DFT results

- In2AuEu (Cmcm, #63), (001) slab, terminated by EuAu over In and, on the other side, terminated by In over In: r2SCAN averaged surface energy E_surf 0.92 J/m², tensile surface stress averaged over both faces and all in-plane directions 0.5 N/m
- Zn2CuCa2P3 (P6_3/mmc, #194), (11-20) slab, terminated by Zn2CuCa2P3 over Zn2CuCa2P3: r2SCAN half the trace of the surface stress tensor (tensile positive) 0.2 N/m
- Ta2Ca4O9 (P2_1/c, #14), substitutional vanadium impurity at the tantalum site, 4e site (0.17, 0.51, 0.34): HSE06 (0/-1) thermodynamic transition level above the valence band edge 2.87 eV, (0/-1) thermodynamic transition level below the conduction band edge 2.70 eV, (-1/-2) thermodynamic transition level above the valence band edge 3.97 eV, (-1/-2) thermodynamic transition level below the conduction band edge 1.61 eV, (-2/-3) thermodynamic transition level above the valence band edge 5.44 eV, (-2/-3) thermodynamic transition level below the conduction band edge 0.13 eV
- TlCrTe2 (P-3m1), (10-10) surface, ending in Te over TlCr: r2SCAN+rVV10 half the trace of the surface stress tensor (tensile positive) 0.4 N/m